DFT results

Within r²SCAN+rVV10//rev-vdW-DF2, SiH2Cl2* → SiH2Cl* + Cl* on Si-terminated C54-TiSi2(111) with 8.8 Br/nm² preadsorbed (surface cell area 1.36 nm²) (remark: the same calculation in rev-vdW-DF2 missed its lab check on clean surfaces' barriers; the layer has a lower arrangement that the search missed; the surface itself rearranges; counts from the reactant's rearranged layer; the top may be too high, as its layer is in a higher form than the reactant's; the search may have missed a lower arrangement of the layer; may include a further rebuilding of the surface; the layer is metastable; only an estimate, as no saddle converged) is found to have an ETS relative to the gas-phase reactant of 2.96 eV.
electron-impact cracking of AsOCl2 gas to AsCl2⁺ + O + 2e⁻ was studied in CCSD(T)//ωB97X-D3(BJ) (remark: not checked against measurements), where its thermodynamic threshold (T = 0 K) equals 11.92 eV.
Within PBEsol (partly with r²SCAN force constants) + T-matrix and Boltzmann transport, O on C's site in 4H-SiC in P63mc (4H polytype, hexagonal (h) C site, charge +2, no free-carrier scattering, averaged over directions) (remark: the same calculation in r2SCAN missed its lab check on dopants that give free carriers; the defect's scattering is probably a little low) is found to have a phonon thermal conductivity at room temperature and a defect density of 1 × 10¹⁷ cm⁻³ of 425 W m⁻¹ K⁻¹, a lattice thermal conductivity at room temperature for a defect concentration of 1 × 10¹⁸ cm⁻³ of 419 W m⁻¹ K⁻¹, a phonon contribution to the thermal conductivity at room temperature with 1 × 10¹⁹ defects per cm³ of 377 W m⁻¹ K⁻¹, a phonon thermal conductivity at room temperature and a defect density of 1 × 10²⁰ cm⁻³ of 244 W m⁻¹ K⁻¹ and a lattice thermal conductivity (LTC) with 1 × 10^21 defects/cm^3 at room temperature of 113 W m⁻¹ K⁻¹.
Within PBEsol, the band of the scissor of SiH2 bonded to Ge and Si (mixed with the scissor of SiH2 bonded to Si; one mode per cell) at the reacting site after the step Si2H6(g) → Si2H5* + H* (at the two atoms of one dimer (bare Si and bare Ge)) on bare silicon (001) surface with a 2×1 reconstruction (cell area 2.4 nm²) (remark: the product may have lower forms) is found to have a harmonic vibrational frequency of 862 cm^-1.
Within rev-vdW-DF2, an ordered monolayer of the phosphonic acid C12H24F3O3P (R-PO(OH)2 → RPO3H* + ½ H2, R = 12,12,12-trifluorododecyl) on bare Mo(110) (remark: not checked against measurements; a small difference, which magnifies errors) is found to have a reaction energy per additional molecule as coverage goes from 3.58 to 4.09 nm⁻² (negative if favourable) of -3.7 eV and a reaction energy per additional molecule as coverage goes from 4.09 to 4.77 nm⁻² (negative if favourable) of -4.5 eV.
Within ωB97M-V//ωB97X-D3(BJ), gaseous IO2 (name: iodine dioxide) (remark: spin-contaminated) is found to have an O(2p) character of the hole left by vertical ionisation of 66 %, an I(5p) character of the hole left by vertical ionisation of 32 % and a r_rms (ionized orbital, vertical ionization) of 1.5 angstrom.
Within PBEsol on rescaled r²SCAN geometries, cubic Nb in Im-3m (remark: not checked against measurements) is found to have an area-normalized bulk ballistic conductance G_bal/A along [1-21] at room temperature of 1.93 ×10¹⁵ S/m².
An O atom (of a hydroxyl; neighbours Ga at 1.95 Å (which has 4 O), Zn at 2.07 Å (5 O), Zn at 2.36 Å (5 O); H at 0.968 Å; 0.97 Å from the defect) at interstitial H (charge +1; as a hydroxyl; nearest metals Ga at 2.3 Å, Zn at 2.6 Å, Zn at 2.9 Å, Zn at 3.6 Å and Zn at 3.6 Å) in a-InGaZnO4 (low density, 5.53 g/cc) (broadened by 1 eV, energy scale aligned to the experimental peak of ZnO) was studied in r²SCAN with a full core hole (remark: such values missed their lab check; a learned potential made the glass; includes a lasting rearrangement of the glass), where its oxygen K-edge XAS onset (0.25 Mb cross-section threshold) equals 533.69 eV, its intensity-weighted mean energy of the O K-edge absorption (528–548 eV) equals 539.22 eV, its photon energy of the 1st of 3 absorption maxima at the oxygen K edge equals 535.6 eV, its energy position of oxygen K-edge XANES peak 2 of 3 equals 539.1 eV and its E_peak (O K-edge absorption, peak 3 of 3) equals 545.0 eV.